Calculated properties

- SiSn (F4̄3m, no. 216): GGA-PBE relative total energy (P3̄m1 phase taken as zero) -48.96 meV per atom
- SnSi2 (I4/mmm): PET-OMAD-S (machine-learned potential) relative total energy (P3̄m1 phase taken as zero) 142.9 meV per atom
- Na₂NiO₂ (Immm, no. 71): vdW-DF-cx relative total energy (P3̄m1 phase taken as zero) -296.2 meV per atom